rev-vdW-DF2 gives the (110) surface of TiWMoAl [F-43m] (8.8 Å film) (remark: doubtful: it includes the strain energy of another functional's geometry) a surface energy per unit area of 2.35 J/m^2.

WC gives the Au₂Ag (100) surface [#63] (10.2 Å thick layer) (remark: doubtful: it includes the strain energy of another functional's geometry) a surface energy per unit area of 1.14 J/m^2.

PBEsol predicts that BaPt3As [Cmcm] (remark: without LO-TO splitting) has a highest phonon wavenumber at q = 0 (without LO–TO splitting) of 230 cm-1.

PBEsol predicts that HMgOF [#31] has an E_form of -2.49 eV atom⁻¹.

r²SCAN gives a neutral Hf-on-Ir antisite defect in Sc₂HfIr₂ [#164] (vs. pure elements, 45 atoms/cell) a formation enthalpy of 4.93 eV.

LDA gives the LaGa₂Al₄ (100) surface [#65] (4.2 Å thick layer) a work function Φ of 4.19 eV.

HSEsol gives YRhTe [#216] a calculated electronic band gap of 0.92 eV.

r2SCAN+rVV10 predicts that a Mg atom occupying an Al lattice site in YAlGeO₅ [#55] (1 of 4 replaced) has a M_tot per cell of 1 μ_B and a max. atomic spin moment ms of 0.411 μ_B.